Calculated properties

Crystal, Symmetry, System, Functional, Remark, Result, measured
Co4PdNi, P-6m2, -, MACE-MPA-0 (machine-learned potential), -, frequency of the lowest Γ-point optical mode (negative values denote imaginary frequencies) 70.70 cm^-1, -
orthorhombic KCNS, -, uniaxial strain ε = +2% along [100], GGA-PBEsol, -, frequency of the lowest Γ-point optical mode (negative values denote imaginary frequencies) 61.43 cm^-1; average high-frequency dielectric constant 2.941; orientationally averaged refractive index in the long-wavelength limit 1.715, unstrained KCNS (Pbcm): refractive index 1.66 (at 589 nm)
Al2 Ge1 Se1, "I-42d, #122", -, GGA-PBEsol, -, frequency of the lowest Γ-point optical mode (negative values denote imaginary frequencies) 77.92 cm^-1, -
LuAuAg, I4mm, -, HSE06 hybrid DFT, -, frequency of the lowest Γ-point optical mode (negative values denote imaginary frequencies) 95.30 cm^-1, -
Bi2 P2 Ti3 Zr1, "P3m1, #156", -, PET-OMat-S (machine-learned potential), -, frequency of the lowest Γ-point optical mode (negative values denote imaginary frequencies) 65.04 cm^-1, -
O6 Sr2 Ta1 Zr1, "Fm-3m, #225", -, GGA-PBEsol, -, frequency of the lowest Γ-point optical mode (negative values denote imaginary frequencies) -135.3 cm^-1, -
Al1 As2 Ga1, "P-4m2, #115", [100]–[001] shear strain: +3.6%, GGA-PBEsol, -, frequency of the lowest Γ-point optical mode (negative values denote imaginary frequencies) 68.97 cm^-1, -
Al2 B2 Nb3 W1, "P3m1, #156", -, GGA-PBEsol, -, frequency of the lowest Γ-point optical mode (negative values denote imaginary frequencies) 78.17 cm^-1, -
Ag1 Fe1 Rh1, "P4/nmm, #129", -, MACE-MPA-0 (machine-learned potential), not the ground state, frequency of the lowest Γ-point optical mode (negative values denote imaginary frequencies) 64.73 cm^-1, -
Mg2 Si1, "Fm-3m, #225", -, GGA-PBEsol, -, frequency of the lowest Γ-point optical mode (negative values denote imaginary frequencies) 259.7 cm^-1, -
Co2 Ni1 Pd1 Pt2, "P4mm, #99", -, EAM (force field), -, frequency of the lowest Γ-point optical mode (negative values denote imaginary frequencies) 66.59 cm^-1, -
Na3NbS2Se2, Cmm2, -, GGA-PBEsol, -, frequency of the lowest Γ-point optical mode (negative values denote imaginary frequencies) 32.46 cm^-1, -
Co2 Fe9 Mn1, "P4/mmm, #123", -, MEAM (force field), -, frequency of the lowest Γ-point optical mode (negative values denote imaginary frequencies) 92.88 cm^-1, -
As1 Ga2 In5 Sb6, "R3m, #160", -, PET-OMat-S (machine-learned potential), -, frequency of the lowest Γ-point optical mode (negative values denote imaginary frequencies) 19.00 cm^-1, -
PdPtNiGa, P4/nmm, -, HSE06 hybrid DFT, -, frequency of the lowest Γ-point optical mode (negative values denote imaginary frequencies) 69.74 cm^-1, -
Hg1 Li2 S3 Se1 Si1, "Cm, #8", -, GGA-PBEsol, -, frequency of the lowest Γ-point optical mode (negative values denote imaginary frequencies) 46.53 cm^-1; average high-frequency dielectric constant 6.025; orientationally averaged refractive index in the long-wavelength limit 2.455, -
Au1 Ni3, "Pm-3m, #221", -, MACE-MPA-0 (machine-learned potential), -, frequency of the lowest Γ-point optical mode (negative values denote imaginary frequencies) 121.8 cm^-1, -
C5H5NO3, "Pnma, #62", at 2 GPa, r²SCAN+D3(BJ), -, frequency of the lowest Γ-point optical mode (negative values denote imaginary frequencies) -34.41 cm^-1, -
Sc1 Ti4 Tl5, "P4/mmm, #123", -, PET-OMat-S (machine-learned potential), -, frequency of the lowest Γ-point optical mode (negative values denote imaginary frequencies) 34.07 cm^-1, -
Bi2 O5 S1, "P1, #1", -, GGA-PBEsol, -, frequency of the lowest Γ-point optical mode (negative values denote imaginary frequencies) 58.97 cm^-1, -
Ag2Cu2TiS4, I-42m, -, PET-OMat-S (machine-learned potential), -, frequency of the lowest Γ-point optical mode (negative values denote imaginary frequencies) 51.84 cm^-1, -
Ag1 Sr2 Tl1, "P2_1/m, #11", -, PET-OMat-S (machine-learned potential), doubtful: it relaxed to a cell whose proportions differ from the given one's by over 8%, frequency of the lowest Γ-point optical mode (negative values denote imaginary frequencies) 35.33 cm^-1, -
V1 Zr8, "I4/mmm, #139", -, GGA-PBEsol, not the ground state; doubtful, frequency of the lowest Γ-point optical mode (negative values denote imaginary frequencies) -28.89 cm^-1, -
Ge2 Pb2 Ti1 V3, "P3m1, #156", -, PET-OMat-S (machine-learned potential), -, frequency of the lowest Γ-point optical mode (negative values denote imaginary frequencies) 52.47 cm^-1, -